isolated Ti atom on defective free-standing ML InSe (one V_Se, upper face) by RPBE on r²SCAN+rVV10 geometries (remark: not checked against measurements; leaving the opening costs more; a lower state that displaces an atom of the sheet isn't counted) => barrier to pass through the sheet from its deepest site 1.72 eV
isolated Mo atom on defective free-standing ML GaS (one V_S, upper face) by r²SCAN+rVV10 (remark: not checked against measurements; assumes that the spin changes freely) => barrier to pass through the sheet from its deepest site 4.23 eV
one Nb atom on free-standing pristine monolayer GaSe by HSE06+rVV10 on r²SCAN+rVV10 geometries (remark: not checked against measurements; the top is a crossing of two electronic states; the highest hop lies on one face, not in the crossing) => barrier to pass through the sheet from its deepest site 2.45 eV
isolated Al atom on defective free-standing ML GaS (one V_S, upper face) by r²SCAN+rVV10 (remark: not checked against measurements; a lower state that displaces an atom of the sheet isn't counted) => barrier to pass through the sheet from its deepest site 2.08 eV
one Ti atom on free-standing monolayer 1H-MoS2 with two neighbouring S vacancies in the upper face by HSE06+rVV10 on r²SCAN+rVV10 geometries (remark: not checked against measurements) => barrier to pass through the sheet from its deepest site 3.25 eV
one Rh atom on free-standing monolayer h-BN with a single B vacancy whose 3 rim atoms are replaced by O by HSE06+rVV10 on r²SCAN+rVV10 geometries (remark: not checked against measurements) => barrier to pass through the sheet from its deepest site 1.96 eV
one Fe atom on defect-free freestanding single-layer 1T-PtS2 by RPBE on r²SCAN+rVV10 geometries (remark: not checked against measurements; assumes that the spin changes freely) => barrier to pass through the sheet from its deepest site 1.85 eV
isolated Mo atom on a suspended pristine GaSe monolayer by r²SCAN+rVV10 (remark: not checked against measurements; the top is a crossing of two electronic states; assumes that the spin changes freely) => barrier to pass through the sheet from its deepest site 2.64 eV
one Sn atom on a free-standing 1H-MoSe2 sheet with an isolated Mo vacancy by rev-vdW-DF2 on r²SCAN+rVV10 geometries (remark: not checked against measurements; leaving the opening costs more) => barrier to pass through the sheet from its deepest site 1.73 eV
one Zn atom on free-standing monolayer 1H-TaS2 with one Ta vacancy by rev-vdW-DF2 (remark: not checked against measurements; leaving the opening costs more) => barrier to pass through the sheet from its deepest site 0.87 eV
lone molybdenum adatom on suspended monolayer 1H-WSe2 with one oxygen dopant replacing an Se atom of the upper face by r²SCAN+rVV10 (remark: not checked against measurements; assumes that the spin changes freely; a lower state that displaces an atom of the sheet isn't counted) => barrier to pass through the sheet from its deepest site 1.79 eV
one Ir atom on free-standing monolayer GaSe with one Se vacancy in the upper face by HSE06+rVV10 on r²SCAN+rVV10 geometries (remark: not checked against measurements; assumes that the spin changes freely; leaving the opening costs more) => barrier to pass through the sheet from its deepest site 5.98 eV
single Ag atom on freestanding monolayer h-BN with a tetravacancy (one B and its three nearest neighbours missing) by RPBE on r²SCAN+rVV10 geometries (remark: not checked against measurements; leaving the opening costs more; this method shows no barrier at that structure) => barrier to pass through the sheet from its deepest site -0.10 eV
Al single atom on free-standing 1L 1H-MoS2 with an opposite-face S divacancy at minimum separation, at 2% biaxial tensile strain by rev-vdW-DF2 on r²SCAN+rVV10 geometries (remark: not checked against measurements) => barrier to pass through the sheet from its deepest site 1.88 eV
one Hf atom on a perfect, vacancy-free 1H-MoS2 ML sheet (freestanding) by RPBE on r²SCAN+rVV10 geometries (remark: not checked against measurements; assumes that the spin changes freely; a lower state that displaces an atom of the sheet isn't counted) => barrier to pass through the sheet from its deepest site 2.85 eV
one palladium atom on an unsupported 1T-phase SnS2 monolayer with one sulfur vacancy on the upper side by RPBE on r²SCAN+rVV10 geometries (remark: not checked against measurements) => barrier to pass through the sheet from its deepest site 1.54 eV
single Ta adatom on a free-standing pristine hexagonal SiO2 bilayer by rev-vdW-DF2 on r²SCAN+rVV10 geometries (remark: not checked against measurements; a lower path may be missing; assumes that the spin changes freely) => barrier to pass through the sheet from its deepest site 2.83 eV
one zinc atom on an unsupported 1H-phase WSe2 monolayer with one selenium vacancy on the upper side by HSE06+rVV10 on r²SCAN+rVV10 geometries (remark: not checked against measurements) => barrier to pass through the sheet from its deepest site 4.33 eV
one Fe atom on free-standing pristine monolayer GaSe by r²SCAN+rVV10 (remark: not checked against measurements) => barrier to pass through the sheet from its deepest site 2.24 eV
one Y atom on free-standing monolayer 1T-SnS2 with one S vacancy in the upper face by HSE06+rVV10 on r²SCAN+rVV10 geometries (remark: not checked against measurements) => barrier to pass through the sheet from its deepest site 2.75 eV
one Hf atom on free-standing monolayer InSe with one Se vacancy in the upper face by HSE06+rVV10 on r²SCAN+rVV10 geometries (remark: not checked against measurements; may not be converged; the atom pulls one of the sheet's from its place; the highest hop lies on one face, not in the crossing; a lower state that displaces an atom of the sheet isn't counted) => barrier to pass through the sheet from its deepest site 1.69 eV
one Mo atom on defect-free freestanding single-layer 1T-PtSe2 by RPBE on r²SCAN+rVV10 geometries (remark: not checked against measurements) => barrier to pass through the sheet from its deepest site 2.47 eV
isolated Re atom on a suspended pristine InSe monolayer by RPBE on r²SCAN+rVV10 geometries (remark: not checked against measurements; may not be converged) => barrier to pass through the sheet from its deepest site 2.85 eV
one Sc atom on a perfect, vacancy-free 1H-MoTe2 ML sheet (freestanding) by HSE06+rVV10 on r²SCAN+rVV10 geometries (remark: not checked against measurements; assumes that the spin changes freely) => barrier to pass through the sheet from its deepest site 2.82 eV
one Rh atom on free-standing pristine monolayer 1T-PtS2 by rev-vdW-DF2 on r²SCAN+rVV10 geometries (remark: not checked against measurements; may not be converged) => barrier to pass through the sheet from its deepest site 2.30 eV
one Re atom on free-standing monolayer h-BN with a single B vacancy whose 3 rim atoms are replaced by O by RPBE on r²SCAN+rVV10 geometries (remark: not checked against measurements; the top is a crossing of two electronic states; assumes that the spin changes freely) => barrier to pass through the sheet from its deepest site 2.07 eV
one W atom on free-standing monolayer 1T-TiS2 with one S vacancy in the upper face by rev-vdW-DF2 on r²SCAN+rVV10 geometries (remark: not checked against measurements; a lower path may be missing; the highest hop lies on one face, not in the crossing) => barrier to pass through the sheet from its deepest site 2.51 eV
one Mn atom on defect-free freestanding single-layer 1T-PtSe2 by RPBE on r²SCAN+rVV10 geometries (remark: not checked against measurements; may not be converged; assumes that the spin changes freely) => barrier to pass through the sheet from its deepest site 1.38 eV
one Rh atom on free-standing pristine monolayer GaSe by rev-vdW-DF2 on r²SCAN+rVV10 geometries (remark: not checked against measurements) => barrier to pass through the sheet from its deepest site 2.24 eV
single Hf atom on freestanding 1T-PtSe2 monolayer with two Se vacancies at nearest sites on opposite faces by RPBE on r²SCAN+rVV10 geometries (remark: not checked against measurements; a lower state that displaces an atom of the sheet isn't counted) => barrier to pass through the sheet from its deepest site 1.41 eV
one Ir atom on a perfect, vacancy-free 1H-WSe2 ML sheet (freestanding) by RPBE on r²SCAN+rVV10 geometries (remark: not checked against measurements) => barrier to pass through the sheet from its deepest site 1.56 eV
one Hf atom on defect-free freestanding single-layer 1T-PtS2 by r²SCAN+rVV10 (remark: not checked against measurements) => barrier to pass through the sheet from its deepest site 3.04 eV